Computed values

| formula | space group | case | functional | remark | result |
|---|---|---|---|---|---|
| cubic ZnIn2S4 | Fd-3m | - | r²SCAN | - | average static dielectric constant 13.1; average polar optical phonon energy ħω_po 39 meV; mean energy of the phonon modes ⟨E$_{ph}$⟩ 24 meV |
| Cs5Au3H | I4/mcm | - | r²SCAN | - | V/N 41.7 A^3/atom |
| Cr$_4$GeS$_8$ | F$\bar{4}$3m | - | r²SCAN | without LO-TO splitting | top zone-centre optical mode 395 cm⁻¹ |
| Sr$_2$Bi$_2$O$_2$S$_3$ | C2/m | - | HSE06 + SOC | - | equilibrium electron-hole pair density of the undoped crystal at 900 K 4.4e+15 cm^-3 |
| HgCd$_5$O$_6$ | C2/m | - | r²SCAN + SOC | The undoped crystal's own electrons and holes change the coefficient by 10 μV/K or more up to 10²¹ per cm³ at 300 K, up to 10²¹ at 600 K and up to 10²¹ at 900 K, and the second set's often at heavier doping and lower temperature too. Those values hang on the overlap, and on giving electrons and holes the same relaxation time. r2SCAN can close a real gap | equilibrium electron-hole pair density of the undoped crystal at 300 K 9.6e+19 cm^-3; equilibrium electron-hole pair density of the undoped crystal at 600 K 1.3e+20 cm^-3; equilibrium electron-hole pair density of the undoped crystal at 900 K 1.7e+20 cm^-3 |
| BaAl2O(BO3)2 | R32 | holes | r²SCAN + SOC | The holes are so heavy that they may hop rather than move in bands, which the calculation assumes | Seebeck coefficient at 600 K and a carrier concentration of 1e+18 cm⁻³ 843 uV/K; Seebeck coefficient at 600 K and a carrier concentration of 1e+19 cm⁻³ 644 uV/K; Seebeck coefficient at 600 K and a carrier concentration of 1e+20 cm⁻³ 446 uV/K; Seebeck coefficient at 600 K and a carrier concentration of 1e+21 cm⁻³ 246 uV/K |
| cubic spinel CdCr$_2$O$_4$ | - | evaluated at temperature T = 600 K | r²SCAN+U | - | phonon thermal conductivity (κ$_{ph}$) 9.9 W/(m K); lattice thermal conductivity κ$_{pure}$ of isotopically pure material 10 W/(m K); lattice thermal conductivity including grain-boundary scattering (100 nm grains) 7.0 W/(m K); lattice thermal diffusivity α$_L$ 3.0 mm²/s; C$_V$ per unit volume 3.33 MJ/(m³ K); heat-capacity-weighted anharmonic phonon linewidth as a percentage of frequency 1.6 |
| Eu$_5$Ru$_2$O$_{12}$ | C2/m | - | r²SCAN | - | averaged Eu self-IFC 197 N/m; averaged Ru self-IFC 501 N/m; averaged O self-IFC 165 N/m |